At the HISS + one-dimensional multiphonon theory with HSE06 coupling level, oxygen-site nitrogen in monoclinic InGaZnO4 (IGZO) (space group P2/m) (ordered-cation cell, O site, neighbours 2 Ga + 2 Zn, d_avg = 1.99 Å, M = 2 μB (q = +1), M = 1 μB (q = 0), metastable at q = 0) (remark: one charge is never the lowest (negative U); such values missed their lab check badly, and real capture can be far faster) shows a hole capture cross-section σp at 300 K via direct multiphonon emission, defect charge q = 0 before capture of 1.8e-15 cm².

According to r2SCAN+rVV10, the etch step HCl(g) → Cl (on 1 Mo) + H (on 2 Mo) (HCl splitting its H-Cl bond, starting over Mo and S) on monolayer MoS2, with one top S in 16 missing (periodic surface cell, 1.40 nm² in area) has a difference in zero-point energy between the transition state and the adsorbed state (TS minus adsorbed) of -0.11 eV, a zero-point energy correction to the transition-state energy, relative to the separated reactants of -0.08 eV, a zero-point vibrational energy correction to the adsorption energy before reaction of 0.03 eV and a ZPE(product) − ZPE(separated reactants) of 0.06 eV.

According to r2SCAN+rVV10, an F atom (bonded to Mo, and to Al of the surface) of intact adsorbed MoF6 on amorphous Al2O3 with 7.2 F per nm² (coverage 0.90 per nm²) (remark: one small patch, and a learned potential made the glass; the surface is metastable, as it has a lower form; at best metastable, as a reacted form is lower) has a fluorine–molybdenum bond length of 1.95 Å, an adsorbate–surface F–Al bond length of 1.95 Å and a vertical offset Δz from the highest non-H atom of the pre-adsorption surface of 0.0 Å.

At the a collision-limit estimate on r2SCAN-D4//PBE0-D3(BJ) level, the gas-phase reaction [LuMe3]2 → 2 LuMe3 (remark: not checked against measurements) shows a maximum possible log10 k∞ at 200 °C, k∞ in s⁻¹ of -6.1, a maximum possible log10 k∞ at 300 °C, k∞ in s⁻¹ of -1.7 and a maximum possible log10 k∞ at 400 °C, k∞ in s⁻¹ of 1.3.

According to HISS, an As dangling bond (backed by one As, one Ga and one In) with added F near the interface of Al2O3 on As-terminated In0.5Ga0.5As(001) (0.9 Å into the In0.5Ga0.5As from interface 1, the upper As-terminated (001) face of In0.5Ga0.5As against Al2O3) (remark: one site in one model; shallow levels aren't counted; a lower structure may be missing; the passivant doesn't stay bonded at the defect; the defect moves or rebonds away from this site) has a lowest-energy charge state with the Fermi level at the In0.5Ga0.5As valence band edge of -1 e and a stable charge state for the Fermi level at the In0.5Ga0.5As conduction band minimum of -2 e.

According to PBEsol on r2SCAN geometries, Nb on W's site at the stacking fault on (110) in WSi2 (space group I4/mmm) (with a shift of 1/4[1-11]) (remark: not checked against measurements) has a ΔE_seg (site adjacent to the fault plane, nearest position, negative = segregation favored) of -0.095 eV and a minimum segregation energy among sites near the fault, negative if attractive of -0.131 eV.

According to PBEsol, TiO2 (anatase, 8 f.u.) with Zn on 1 of the Ti sites and 2 H in interstitial positions (most stable configuration found, cell and ions fully relaxed, P1 symmetry, ideal anatase axes (a ≤ b), single-domain response at fixed strain, T = 0 K) (remark: the same calculation in r2SCAN+rVV10 missed its lab check) has a mean static relative permittivity of 53.4, a static dielectric tensor component εaa of 72.0, a b-axis static k value of 64.1 and a c-axis static κ of 24.1.

According to r2SCAN+rVV10, pyrrole adsorbed on Mo(110), with half a layer of O in threefold hollows (2×1) (coverage 0.89 per nm², intact) has a net QTAIM charge of the adsorbate of 0.18 e and a Δφ upon adsorption of -0.84 eV.

According to r2SCAN + SOC, L12 NbRu3 (r2SCAN-relaxed structure) has a resistivity–mean free path product, constant-λ approximation of 4.92 ×10⁻¹⁶ Ω m².

According to r2SCAN+rVV10//rev-vdW-DF2, bond scission in Mo(HCl)NCl2* to give MoNCl2* and HCl* on a β-Mo2N(001) slab terminated by Mo and N atoms (remark: the same calculation in rev-vdW-DF2 missed its lab check; a bond is so stretched that an adsorbate may be little more than its pieces) has an energy barrier for the surface reaction from the adsorbed initial state of 0.11 eV.

At the harmonic transition-state theory on rev-vdW-DF2 level, the reaction SiH3I* → SiH2I* + H* on Co/Si-terminated CoSi(100) (remark: this method missed its lab check on barriers; it probably has a faster way to split) shows a log10(kf/s⁻¹) at 200 °C of 10.6, a log10(kf/s⁻¹) at 300 °C of 11.1, a log10(kf/s⁻¹) at 400 °C of 11.5, a log10 of the site-normalized backward rate constant in s⁻¹ at unit coverages, 300 °C of 8.6 and a log10 of the reactive sticking coefficient at 300 °C of 0.0.

At the LAK on r2SCAN geometries level, an O atom (bonded to 4 In; 2.78 Å from the defect) at an O vacancy (charge +2; the missing O was bonded to 4 In; nearest metals In at 2.2 Å, In at 2.5 Å, In at 2.9 Å, In at 3.0 Å and In at 3.6 Å) in amorphous-phase In2O3 (remark: such values missed their lab check; a learned potential made the glass; the sign means little, as η is near 1) shows an oxygen-17 quadrupolar coupling C_Q of 2.50 MHz.

According to optB88-vdW//rev-vdW-DF2, SiH3SiH2 adsorbed on δ-Ni2Si(100) (b < a < c setting) with Ni termination (remark: the same calculation in rev-vdW-DF2 missed its lab check; a bond is so stretched that an adsorbate may be little more than its pieces) has a formation energy w.r.t. SiH4(g) + H2(g) of -2.46 eV.

According to r2SCAN, an O atom (of a hydroxyl; neighbours Zn at 1.96 Å (which has 5 O), Zn at 2.05 Å (4 O), In at 2.25 Å (5 O); H at 0.976 Å; 0.98 Å from the defect) at interstitial H (charge +1; as a hydroxyl; nearest metals Zn at 2.3 Å, Zn at 2.5 Å, In at 2.7 Å, Zn at 2.7 Å and In at 2.9 Å) in In-Zn-O in the amorphous phase (In:Zn at. ratio 1:1) (remark: not checked against measurements; a learned potential made the glass; includes a lasting rearrangement of the glass; without the cell's charged background, about 0.2 eV higher per unit of positive charge; with the core hole its sign may differ) has an initial-state O 1s core-level binding energy shift relative to the O average in the defect-free film of 1.17 eV and an O 1s binding energy shift in the initial-state approximation, relative to the same atom without the defect of 0.89 eV.

According to HSE06 on r2SCAN geometries, an O atom (bonded to 2 In, 1 Ga and 1 Zn; 3.80 Å from the defect) at an O vacancy (charge 0; the missing O was bonded to 1 In, 1 Ga and 1 Zn; nearest metals Zn at 1.5 Å, Ga at 1.6 Å, In at 2.5 Å, Ga at 3.1 Å and Ga at 3.1 Å) in amorphous phase of In-Ga-Zn-O with 1:3:2 cation stoichiometry (remark: such values missed their lab check; a learned potential made the glass; the sign means little, as η is near 1) has an oxygen-17 quadrupolar coupling C_Q of -3.07 MHz.

At the PBEsol + Boltzmann transport with a constant mean free path level, rhombohedral HgTaS2 (space group R-3m) (r2SCAN-relaxed structure) (remark: the same calculation in r2SCAN missed its lab check; without dispersion, so weakly bound layers or chains may lie too far apart; the lattice has imaginary phonons at 295 K in one or more functionals; so anisotropic that a polycrystal's value can lie far from the mean) shows a weak-field ordinary Hall coefficient at 295 K with the magnetic field along the a axis of -1.30 ×10⁻¹⁰ m³/C, a 295 K low-field ordinary Hall coefficient (B along c, electrons negative, holes positive) of -3.35 ×10⁻¹⁰ m³/C and an ordinary Hall coefficient R0 in the weak-field limit at 295 K, averaged over directions (negative for electron-like carriers) of -1.99 ×10⁻¹⁰ m³/C.